Simulation summary

Task: estimate the PBEsol on r2SCAN geometries result for substitutional Nb on the Ta site in amorphous Ru$_{50}$Ta$_{50}$ (mean over sites) (remark: not checked against measurements; a learned potential made the glass; only 2 sites gave a value).
Answer: substitutional formation energy referenced to bulk Nb and bulk Ta 0.06 eV

Task: estimate the transition-state theory on r2SCAN+rVV10 result for the reaction Si-CH3 + HF → Si-F + CH4 of one molecule with one Si-CH3 bond in amorphous carbon-doped silicon oxide (SiCOH) with a methyl/Si molar ratio of one third (represented by Si$_{30}$C$_{10}$O$_{55}$H$_{30}$) (at one 1.83 Å bond picked as typical, with the attacked Si bonded to 3 O and 1 C, and the leaving C to 3 H and 1 Si at angles of 110°, 111° and 112° to the bond) (remark: not checked against measurements; the glass is a bond-switching model; no tunnelling or back reaction).
Answer: pre-exponential factor including the ZPE term at 25 °C (log10 of the value in s⁻¹) 13.4, log10 of the rate constant in s⁻¹ from the pre-reaction complex at 400 °C -1.3, reaction rate per bond at 400 °C in equilibrium with a gas reservoir at 1 bar (log10 of the value in s⁻¹) -4.7, pre-exponential factor including the ZPE term at 400 °C (log10 of the value in s⁻¹) 12.5, log10 of the rate constant in s⁻¹ from the pre-reaction complex at 900 °C 4.3 and reaction rate per bond at 900 °C in equilibrium with a gas reservoir at 1 bar (log10 of the value in s⁻¹) -0.3

Q: What does r²SCAN give for wurtzite GaN with Sc on 16.7% of the cation sites ((0001) film at +3% biaxial strain, one quasi-random Ga40Sc8N48 cell, single domain) (remark: not checked against measurements)?
A: The elastic stiffness coefficient c11 (Voigt notation) is 276 GPa, the elastic stiffness coefficient c12 (Voigt notation) is 101 GPa, the elastic stiffness coefficient c13 (Voigt notation) is 99 GPa, the elastic stiffness coefficient c33 (Voigt notation) is 249 GPa and the elastic stiffness coefficient c44 (Voigt notation) is 94 GPa.

Q: What does HSE06 give for a N-for-O substitution in monoclinic O$_{2}$Zr (P2$_{1}$/c) (charge 0, spin 1/2, on the O site with 3 Zr at a mean 2.09 Å, about C1 symmetry, nucleus: Zr with 6 O at 2.05 to 2.27 Å and 1 N at 2.12 Å, 2.12 Å from the atom with the most spin) (remark: this charge is never the stable one; the isotropic part is numerically unsure by about 3 MHz; the isotropic part lacks core polarization)?
A: The isotropic ⁹¹Zr HFCC is 13.4 MHz.